Computed values

Within PBEsol (partly with r²SCAN force constants) + T-matrix and Boltzmann transport, Zn-site Mn in wurtzite zinc(II) oxide (1×10^20 uncharged defects per cm³, each with 5 unpaired electrons) (remark: the same calculation in r2SCAN missed its lab check; leaves out scattering by the defect's spin or reorientation; the longest shear waves are probably too slow) is found to have a mean defect scattering rate of 0.5 THz phonons of 0.010 ns⁻¹ and a mean defect scattering rate of 1 THz phonons of 0.15 ns⁻¹. Within DD-PBE0, Si self-diffusion along the Σ9 (114)[1-10] symmetric tilt grain boundary in diamond-cubic Si (Q = 0) (remark: not checked against measurements) is found to have an Em(V_Si) along [1-10] of 1.26 eV, an Em(V_Si) along [22-1] of 1.81 eV, an activation energy for Si self-interstitial migration along [1-10] of 0.37 eV and an activation energy for Si self-interstitial migration along [22-1] of 0.98 eV. Within PBEsol at r²SCAN's lattice, a Si–Cu defect pair (Si(Hf)–Cu(i)) in m-hafnium dioxide (defect charge 0, C1 point symmetry) is found to have an average Si–O bond length over 3 bonds to the defect Si of 1.664 Å. Se on O's site in monoclinic ZrO2 (P21/c) (charge +3, spin 1/2, on the O site with 3 Zr at a mean 2.09 Å, about C1 symmetry, nucleus: O with 4 Zr at 2.11 to 2.33 Å, 3.07 Å from the atom with the most spin) was studied in HSE06 hybrid DFT (remark: this charge is never the stable one), where its p-orbital spin population in the atom's PAW sphere equals 0.010 electrons. Within r2SCAN meta-GGA, Al substituting for Si at the coincidence interface of C54 TiSi2(001) with bcc Ta(110) (1 solute atom per 1.18 nm², 6:15 surface cell match, 10.7° rotation, Ta strained by 1.6% and 0.2%, a < b < c setting) (remark: not checked against measurements; an idealized interface, with no sites tried inside the Ta; the conductor would break within itself first) is found to have a ΔEFS of a substitutional solute, bulk TiSi2 site to TiSi2 fracture surface (negative if bound) of -0.69 eV. A F–N defect pair (F(O)–N(O)) in anatase titania (charge +1, spin 1/2, about Cs symmetry, nucleus: O with 3 Ti at 1.91 to 2.00 Å, 2.75 Å from the atom with the most spin, mean of 2 alike) was studied in r²SCAN on HSE06 geometries (remark: this charge is never the stable one; in a test radical the isotropic part was over 25% off the all-electron value), where its a_iso(¹⁷O) equals -13.4 MHz and its anisotropic ¹⁷O hyperfine coupling constant b (A∥ = a + 2b) equals -6.60 MHz. interstitial H near the Al2O3/GaAs(001) interface, the GaAs being As-terminated (8.8 Å into the GaAs from interface 1, the upper As-terminated (001) face of GaAs against Al2O3, bonded to 1 As + 1 Ga at charge +1, bonded to 1 Ga at charge -1) was studied in TASK (remark: one site in one model; a metastable level in HSE06; the same calculation in HSE06 missed its lab check), where its (+1/0) charge transition level above the VBM of GaAs equals 1.21 eV and its (0/-1) charge transition level above the VBM of GaAs equals 0.24 eV. the reaction Ni(iPr-amd)2* → Ni(iPr-amd)* + iPr-amd* on Ni/Si-terminated NiSi(111) precovered with 2.6 Si per nm² (1.54 nm² cell, iPr-amd: N,N'-diisopropylacetamidinate) was studied in harmonic transition-state theory on RPBE//rev-vdW-DF2 (remark: the surface itself rearranges; the layer rearranges into a higher form than its reference, and a lower one may exist; the path may rise further; only an estimate, as no saddle converged; may be too fast, as any rise to the separated fragments isn't counted), where its log10 of the rate constant of the forward reaction in s⁻¹ at 200 °C equals -3.2, its log10 of the rate constant of the forward reaction in s⁻¹ at 300 °C equals -0.3 and its log10 of the rate constant of the forward reaction in s⁻¹ at 400 °C equals 1.7. Within PBEsol on r²SCAN geometries, an Ag atom dissolved interstitially in amorphous W39Si23N38 (optimized from starting points in the largest free-volume pockets, avg. over sites) (remark: the same calculation in r2SCAN missed its lab check; a learned potential made the glass; some hops end in hardly any well; single hops understate the barrier to diffusion) is found to have an activation energy of the lowest-barrier elementary jump of 1.85 eV. MoHCp(CO)3 adsorbed on Mo(110) precovered with 11.4 O per nm² (surface cell area 1.75 nm²) was studied in RPBE//rev-vdW-DF2 (remark: the same calculation in rev-vdW-DF2 missed its lab check on clean surfaces; a bond is so stretched that an adsorbate may be little more than its pieces; it may split as it lands; an adsorbed state may be short-lived; the layer has a lower arrangement that the search missed), where its weakening of adsorption relative to the clean surface (positive if weaker) equals 2.50 eV. WPt2 (Immm) was studied in r2SCAN meta-GGA (remark: not checked against measurements), where its electron-phonon mass enhancement parameter λ equals 0.522, its λtr (∥ a) equals 0.734, its transport electron-phonon coupling constant λtr along b equals 0.511, its λtr,c equals 0.546 and its ω_log equals 14.3 meV. a restructured, hydroxylated tetragonal-phase SrTiO3(001) slab, SrO-terminated, with OH bridging pairs of Sr and lattice OH, 6.6 OH per square nanometre swapped for Br (1.21 nm² surface cell) was studied in r²SCAN+rVV10 (remark: a rebuilt layer, which a real surface needn't reach; from a provisional projection), where its average ICOHP of the intact Sr–O back bonds before surface modification (lifted surface Sr bonded to 4 added Br) equals -0.90 eV and its bond-averaged ICOHP after modification between a lifted surface Sr bound to 4 added Br and the O neighbours to which it is still back-bonded equals -0.82 eV.